Simulation summary

Task: estimate the r2SCAN+rVV10 result for LaRuSb2 in P4/nmm.
Answer: nearest neighbours (Ru–Sb) 2.61 Å, nearest neighbours (Sb–Sb) 3.13 Å and nearest neighbours (La–Sb) 3.34 Å

Task: estimate the r²SCAN result for N8Sr3Th3U in R-3m.
Answer: mean electron mass 2.10 electron masses